Formula & Symmetry & System & Theory & Result \\
\hline
lacunar spinel GaV$_4$S$_8$ & F$\bar{4}$3m, no. 216 & (110)-oriented surface, S-terminated, with S and V beneath & DFT (r2SCAN) & on-site magnetic moment μ of the outermost V atoms 0.38 Bohr magnetons \\
delafossite EuCuO$_2$ & - & (01$\bar{1}$2)-oriented surface, O-terminated, with EuCu beneath & DFT (r2SCAN) & on-site magnetic moment μ of the outermost Eu atoms 6.08 Bohr magnetons \\
FePt2Zn & P4/mmm & (100) surface, ending in half a plane of FeZn over 2 Pt & DFT (r2SCAN) & on-site magnetic moment μ of the outermost Fe atoms 3.32 Bohr magnetons \\
Sr$_2$Co(PO$_4$)$_2$ & P2$_1$/c, no. 14 & (100)-oriented surface, terminated by half a plane of Sr$_2$O$_2$, with PO beneath & r2SCAN+U & on-site magnetic moment μ of the outermost Co atoms 2.54 Bohr magnetons \\
intermetallic LuNi$_4$Au & F$\bar{4}$3m, no. 216 & (100)-oriented surface, terminated by half a plane of Au, with 2 Ni beneath & DFT (r2SCAN) & on-site magnetic moment μ of the outermost Ni atoms 0.54 Bohr magnetons \\
triclinic gadolinium pyrosilicate & - & (01$\bar{1}$)-oriented surface, terminated by 3 O, with O beneath & DFT (r2SCAN) & on-site magnetic moment μ of the outermost Gd atoms 6.84 Bohr magnetons \\
Sr$_5$V$_3$O$_{13}$ (strontium vanadium oxide) & P6$_3$/m, no. 176 & (10$\bar{1}$1)-oriented surface, terminated by half a plane of O, with half a plane of Sr, O, half a plane of O and SrVO beneath & DFT (r2SCAN) & on-site magnetic moment μ of the outermost O atoms 0.00 Bohr magnetons \\
F$_{6}$FeGa (11-20) surface & R-3, rhombohedral & terminated by 2 F, with F beneath & r2SCAN+U & on-site magnetic moment μ of the outermost Fe atoms 3.84 Bohr magnetons \\